DFT results

1. HfNF(100) slab [No. 31], 5.0 Å film: DFT (PBE) nearest-neighbor distance averaged over all atoms 1.996 Å, slab thickness between the outermost nuclei 5.135 Å, shortest interatomic distance 1.944 Å
2. r-BN [R3m]: DFT-LDA harmonic mean of the directional hole effective masses 0.883 m0
3. MgMnGe [No. 129]: DFT (PBEsol) magnetic moment 0.63 Bohr magnetons per atom
4. TiC(0001) slab [No. 194], 17.2 Å film: DFT (PBE) nearest-neighbor distance averaged over all atoms 2.083 Å, slab thickness between the outermost nuclei 14.96 Å, shortest interatomic distance 2.069 Å
5. ZrN(101̄0) slab [No. 194], 8.2 Å film: WC mean density of states in a window of roughly ±0.2 eV centred on E_F 0.360 states/eV per atom
6. rocksalt MgO: PBE+D3 (remark: doubtful: it includes the strain energy of another functional's geometry) formation enthalpy -2.84 eV/atom; vs observed: formation enthalpy = -601.7 kJ/mol (298.15 K, coarse-grained)
7. rhombohedral BiFeO3 [R3c], neutral Fe vacancy, 30-atom cell, from the pure elements: DFT (PBE) ΔE_f 3.04 eV
8. GeSi5N8 [I-4], Al substituting for Si (site 2 of 2), 20% Al: DFT (PBEsol) total magnetization of the cell 1 μB, largest local magnetic moment (spin contribution) 0.099 μB
9. Mg2CdZnTeSO2 [Pm]: SevenNet-0 (machine-learned potential) average volume per atom 19.9 Å^3/atom
10. BaSrCuO₃ [No. 59]: HSE06 hybrid DFT (remark: doubtful) largest local magnetic moment (spin contribution) 0.686 μB
11. BiSbTe3, neutral Te vacancy (next to 1 Bi and 2 Sb) in a sheet, 20-atom cell: DFT (PBEsol) (remark: doubtful) CBM depth below vacuum 4.42 eV
12. antifluorite Li₂Se, Cl replacing Se (ClSe), 1 in 16: r²SCAN+D4 substitutional energy 1.51 eV
13. BiSbSeTe₂ [No. 160]: PBE+D3(BJ) (remark: without LO-TO splitting) maximum zone-center phonon frequency (no LO-TO splitting) 170 cm⁻¹
14. Hf₂Zr₂S₄Te₃Se, sheet: DFT (PBEsol) electron work function 5.14 eV
15. GeSi₂N₄ [No. 6], O replacing N (ON) (site 5 of 8), 1 in 16: DFT (PBEsol) (remark: doubtful) total magnetization of the cell 0.166 μB, largest local magnetic moment (spin contribution) 0.021 μB
16. CdHg₂SeTe₂ [No. 156], Sb replacing Se (SbSe), 1 in 4: DFT (PBEsol) cell length a 4.537 Å, unit-cell parameter c 11.08 Å, ⟨d⟩ from the doped site to its 4 NNs 2.724 Å, relative change in volume per atom 1.015 %